| Compound | Space group | Case | Theory | Remark | HSE06-BTE ⟨κl⟩ at 200 K [W m-1 K-1] | Lowest directional lattice thermal conductivity at 200 K from the Boltzmann transport equation with HSE06 [W m-1 K-1] | max-to-min anisotropy ratio of the phonon thermal conductivity at 200 K from HSE06 BTE calculations |
|---|---|---|---|---|---|---|---|
| alpha-CuMoO₄ | P1̄ | temperature: 200 | Boltzmann equation in the hybrid HSE06 | without scattering by spins | 1.51 | 0.85 | 2.63 |